Simulation summary

Q: What does r2SCAN give for Ag2GaAlO4 in I-4?
A: The bulk modulus is 120 GPa.